Computed values

We ran r²SCAN on AmPdSr$_{2}$O$_{6}$ in P2$_{1}$/c, no. 14 and found that its saturation magnetic polarisation J$_{s}$ is 0.42 T and its spin polarization of the density of states at the Fermi level is 100 %.